First-principles data

| formula | space group | case | method | remark | formation energy with Fermi level at valence band top (charge -3) [eV] |
|---|---|---|---|---|---|
| silicon carbodiimide nitride | Aea2 | substitutional zirconium impurity at the silicon site, for atomic reservoirs at Δμ(Zr) = -4.49 eV and Δμ(Si) = -2.98 eV, zero being the pure element | r2SCAN with HSE06 band edges | the host itself is unstable; the chemical potentials are unsure; not converged with the cell's size; an unsure finite-size correction; not checked against measurements | 16.42 |